Calculated properties

compound; space group; system; method; remark; result
zinc-blende InAs; F-43m; -2% uniaxial strain along [001]; PBE+D3(BJ)+SOC; -; "energy difference ΔE with respect to the unstrained lattice 1.506 meV/atom; σ_uniaxial (tensile > 0) -0.827 GPa"
SnSb; Pmna, orthorhombic; (001) biaxial strain, ε = -2%; GGA-PBEsol; doubtful; energy difference ΔE with respect to the unstrained lattice 5.074 meV/atom
ordered AlP0.6As0.4; R3m, rhombohedral; uniaxially strained by +2% along [0001], zero transverse strain; MACE-MPA-0 (machine-learned potential); -; "energy difference ΔE with respect to the unstrained lattice 4.425 meV/atom; σ_uniaxial (tensile > 0) 3.224 GPa"
CuAu-ordered GaAs0.5P0.5; P-4m2, tetragonal; (001) biaxial strain, ε = +1%; GFN1-xTB (tight binding); -; "energy difference ΔE with respect to the unstrained lattice 1.324 meV/atom; avg. in-plane stress (+ = tension) 0.912 GPa"
HfTa2Si6; C222, orthorhombic; (010) biaxial strain, ε = +0.8%; PET-OMat-S (machine-learned potential); -; "energy difference ΔE with respect to the unstrained lattice 2.331 meV/atom; avg. in-plane stress (+ = tension) 3.035 GPa"
YSc2In3N6; Cm; +1.2% biaxial strain in the (001) plane; GGA-PBE; -; "energy difference ΔE with respect to the unstrained lattice 2.914 meV/atom; avg. in-plane stress (+ = tension) 2.933 GPa"
10H-SiC; P3m1, trigonal; (0001) biaxial strain, ε = +2.4%; GFN1-xTB (tight binding); -; "energy difference ΔE with respect to the unstrained lattice 19.08 meV/atom; avg. in-plane stress (+ = tension) 10.84 GPa"
ordered Mg0.25Zn0.75O; Pmm2, orthorhombic; uniaxially strained by +1.6% along [100], zero transverse strain; GGA-PBE; -; "energy difference ΔE with respect to the unstrained lattice 1.832 meV/atom; σ_uniaxial (tensile > 0) 3.177 GPa"